DFT results

Q: What does LAK on r2SCAN geometries give for an In atom (bonded to 6 O; 3.80 Å from the defect) at an O vacancy (charge 0; the missing O was bonded to 3 Ga; nearest metals Ga at 1.5 Å, Ga at 2.0 Å, Ga at 2.1 Å, In at 3.5 Å and Ga at 3.7 Å) in amorphous In-Ga oxide (In:Ga = 1:5) (remark: such values missed their lab check, which had only other elements; a learned potential made the glass)?
A: The ¹¹⁵In quadrupolar coupling constant C_Q is 251 MHz.

Q: What does rev-vdW-DF2 give for the band of the rock of CH3 bonded to Si (the higher in wavenumber of 2 such; 2 modes per cell) at the reacting site after the step N-H* + SiMe2(NMe2)2 → N-SiMe2(NMe2)* + HNMe2 on β-Si3N4(0001) with 6.0 NH2 and 6.0 NH per nm² (1.5 nm² cell) (remark: such values missed their lab check in r2SCAN+rVV10; the product may have lower forms)?
A: The mean harmonic wavenumber weighted by IR intensity is 827 cm^-1.

Q: What does PBE0-D3(BJ)//ωB97X-D3(BJ) give for the gas-phase ligand exchange Ti(N(CH3)2)3Cp + SiH2Cl2 → Ti(N(CH3)2)2CpCl + SiH2ClN(CH3)2 (remark: not checked against measurements)?
A: The heat of reaction ΔH at 298 K is -85.9 kJ/mol.

Task: estimate the r²SCAN result for an O atom (bonded to 1 In, 1 Ga and 1 Zn; 3.62 Å from the defect) at an O vacancy holding one H (charge -1; as H on metal; the missing O was bonded to 1 In, 1 Ga and 2 Zn; nearest metals In at 1.7 Å, Zn at 2.1 Å, Zn at 2.2 Å, Ga at 2.6 Å and Ga at 3.5 Å) in amorphous In-Ga-Zn oxide (In:Ga:Zn = 1:1:2) (remark: such values missed their lab check; a learned potential made the glass; metals trap two of the electrons, and in HSE06 such forms are almost never as stable as charge +1).
Answer: ¹⁷O C_Q 3.72 MHz and η (EFG) 0.58

Q: What does harmonic transition-state theory on optB88-vdW//rev-vdW-DF2 give for the reaction IrO(Cp)* → Ir(Cp)* + O* on Ir(111) (remark: the same calculation in rev-vdW-DF2 missed its lab check on barriers; an adsorbate's ring lies on the surface, and has nearly left its metal; the barrier may be far too high, as the path may not begin at the reactant's lowest pose)?
A: The lg(k<sub>fwd</sub>/s⁻¹) at 200 °C is 8.4, the lg(k<sub>fwd</sub>/s⁻¹) at 300 °C is 9.4 and the lg(k<sub>fwd</sub>/s⁻¹) at 400 °C is 10.2.

Task: estimate the GGA-PBEsol result for the band of the bend of OH bonded to Si (the higher in wavenumber of 2 such; one mode per cell) at the reacting site after the step O-H* + SiMe3Cl → O-SiMe3* + HCl on amorphous SiO<sub>2</sub> surface carrying 4.1 × 10¹⁴ OH/cm² (A<sub>cell</sub> = 1.5 nm²) (remark: not checked against measurements; one small patch, and a learned potential made the glass; the product may have lower forms; rough, from few k-points).
Answer: IR intensity per cell summed over both in-plane directions 46 km/mol

Task: estimate the r2SCAN-D4/SMD//B3LYP-D4 with no outer waters and a literature proton hydration energy result for the aqueous equilibrium [Sn(C6H5O7)(H2O)]⁻ ⇌ [Sn(C6H4O7)(H2O)]²⁻ + H⁺ (ligand, in any protonation state: citrate) (remark: the same calculation in ωB97M-V/SMD missed its lab check; the method's mean absolute error on like measurements is 4.0 log units).
Answer: acid dissociation constant (pKa) at 25 °C 8.4

Q: What does r2SCAN ΔSCF give for a Ga atom (with a share of the trapped electrons; neighbours O at 1.87, 1.87 and 1.94 Å; nearest metal Zn at 2.53 Å; 1.7 Å from the defect) at an O vacancy holding one H (charge -1; as H on metal; the missing O was bonded to 1 Ga and 3 Zn; nearest metals Zn at 1.5 Å, Ga at 1.7 Å, Zn at 2.0 Å, Zn at 2.3 Å and Ga at 3.5 Å) in non-crystalline In–Ga–Zn oxide with [In]:[Ga]:[Zn] = 1:3:6 (remark: not checked against measurements; a learned potential made the glass; metals trap two of the electrons, and in HSE06 such forms are almost never as stable as charge +1; without the cell's charged background, about 0.2 eV higher per unit of positive charge)?
A: The E<sub>B</sub>(Ga 2p) − ⟨E<sub>B</sub>(Ga 2p, defect-free film)⟩ is -0.58 eV.